Computed values

HfWSi2C4 (space group P3m1), (11-20) surface, 4.8 Å film / DFT (PBEsol) / calculated VBM–CBM gap: 0.00 eV
PdIr$_{2}$Fe(11$\bar{2}$0) surface (space group R$\bar{3}$m, rhombohedral), thickness t = 8.1 Å / TM / net magnetic moment μ: 0.68 μB per atom
Ni$_{2}$Ir$_{4}$W$_{5}$Mo (space group Cm, monoclinic) / HSE06 hybrid DFT (remark: doubtful: it includes the strain energy of another functional's geometry) / E$_{f}$: 0.02 eV per atom
HgCd$_{2}$Se$_{3}$ (space group R3, rhombohedral), neutral Cd vacancy (site 2 of 2), 24-atom supercell, elemental reference states / DFT-LDA (remark: doubtful: it includes the strain energy of another functional's geometry) / energy of formation: 3.32 eV
ZnSr$_{2}$NSb (space group P2$_{1}$/m, monoclinic), neutral antisite Sb on the Zn sublattice, supercell of 30 atoms / r2SCAN meta-GGA / mean outward NN displacement Δr around the defect: 0.100 Å / largest host-atom relaxation distance: 0.379 Å
Cu2In2Sb (space group C2/m), (010) surface, 11.5 Å film / DFT (PBEsol) / mean density of states in a window of roughly ±0.2 eV centred on E$_{F}$: 0.367 states/eV per atom
Sn$_{2}$GaY$_{6}$ (space group P$\bar{6}$2m, hexagonal), neutral Sn vacancy, 27-atom supercell, elemental reference states / DFT (PBEsol) / energy of formation: 3.24 eV
MnCaBa$_{2}$O$_{6}$ (space group Fm$\bar{3}$m, cubic) / HSE06 hybrid DFT / largest on-site spin moment: 2.442 Bohr magnetons
ordered Ga0.75Al0.125In0.125As0.75Sb0.25 (space group Pm) / PET-MAD-S 1.6 (machine-learned potential) / E$_{f}$: -0.38 eV per atom
Al$_{2}$IrCr(110) surface (space group Fm$\bar{3}$m, cubic), thickness t = 6.4 Å / HSE06 hybrid DFT (remark: doubtful: it includes the strain energy of another functional's geometry) / surface formation energy: 1.76 J/m2
ZrAgAl (space group Cmcm), (110) surface, 9.1 Å film / r2SCAN meta-GGA / vacuum work function: 3.25 eV
Ag$_{3}$PTe$_{4}$(110) surface (space group Pmn2$_{1}$, orthorhombic), thickness t = 11.3 Å / r2SCAN meta-GGA / valence band maximum below the vacuum level: 5.10 eV
ZnLaAsN(11$\bar{2}$0) surface (space group P6$_{3}$mc, hexagonal), thickness t = 8.0 Å / DFT-LDA / vacuum work function: 4.21 eV
MoW$_{3}$S$_{7}$Se (space group Pm, monoclinic), neutral W self-interstitial, 24-atom supercell, elemental reference states / rVV10 (remark: doubtful: the cells may differ in a second way, such as a distortion that only some of them made, so their differences needn't come from the stated change) / energy of formation: 4.01 eV
Cu$_{4}$Pd$_{5}$ (space group I4/mmm, tetragonal) / r2SCAN meta-GGA / mean atomic volume: 13.5 Å3/atom
Zn$_{2}$CaSrSi$_{2}$ (space group P$\bar{3}$m1, trigonal) / HISS / calculated VBM–CBM gap: 0.00 eV
Sn$_{2}$NiCu$_{2}$Au(100) surface (space group C2/m, monoclinic), thickness t = 13.0 Å / vdW-DF2 / calculated VBM–CBM gap: 0.00 eV
K2HfTaO6 (space group Fm-3m), neutral N interstitial, 40-atom cell / HSE06 hybrid DFT / mean density of states in a window of roughly ±0.4 eV centred on E$_{F}$: 0.183 states/eV per atom
Ag$_{3}$Pd(100) surface (space group Pmmn, orthorhombic), thickness t = 11.6 Å / optB86b-vdW / vacuum work function: 4.84 eV
Fr$_{2}$HCl(11$\bar{2}$0) surface (space group R$\bar{3}$m, rhombohedral), thickness t = 14.2 Å / HSE06 hybrid DFT / slab thickness d between the centres of the outermost atoms: 12.21 Å / minimum nearest-neighbour distance: 3.062 Å
CuPbF$_{4}$ (space group C2/m, monoclinic) / DFT (PBEsol) / calculated VBM–CBM gap: 0.76 eV
CrZrB (space group P4/nmm, tetragonal) / LDA (VWN) / mean density of states in a window of roughly ±0.2 eV centred on E$_{F}$: 0.632 states/eV per atom
CaAg2SnS4 (space group I-42m), (100) surface, 12.2 Å film / r2SCAN meta-GGA / valence band maximum below the vacuum level: 5.86 eV
Pt$_{4}$W (space group C2/m, monoclinic), Zn dopant on a Pt site, 1 out of 24 / DFT (PBEsol) / substitutional energy: -0.49 eV
SnAsSe3 (space group P63mc), sheet, 3 layers / r2SCAN meta-GGA / calculated VBM–CBM gap: 0.00 eV
ZrHfCS (space group P6$_{3}$mc, hexagonal), Cl dopant on a S site, 1 out of 8 / BEEF-vdW / mean density of states in a window of roughly ±0.4 eV centred on E$_{F}$: 0.264 states/eV per atom
HgCuSI(010) surface (space group Pna2$_{1}$, orthorhombic), thickness t = 4.2 Å / DFT (PBEsol) / electron affinity (EA): 3.83 eV
Cu5AsSe6 (space group C2/m), neutral Se vacancy (site 1 of 2), 36-atom cell, from the pure elements / r2SCAN meta-GGA / energy of formation: 0.71 eV
Ti$_{2}$HfSiO$_{8}$ (space group P2, monoclinic), N dopant on an O site (next to 1 Si), 1 out of 16 / r2SCAN meta-GGA / length of lattice vector a: 4.545 Å / b-axis lattice constant: 5.449 Å / c lattice constant: 4.890 Å / average distance from the impurity site to its closest neighbour: 1.829 Å / relative change in mean atomic volume: 0.988 %
Al$_{2}$In$_{3}$P$_{5}$ (space group Cm, monoclinic) / SevenNet-l3i5 (machine-learned potential) / mean atomic volume: 24.1 Å3/atom
Co$_{6}$Ti$_{7}$ (space group R$\bar{3}$m, rhombohedral) / vdW-DF2 (remark: doubtful: it includes the strain energy of another functional's geometry) / E$_{f}$: -0.30 eV per atom
Fe6Cr2MoMn3 (space group Immm) / PET-OMat-S (machine-learned potential) / bulk modulus B: 160 GPa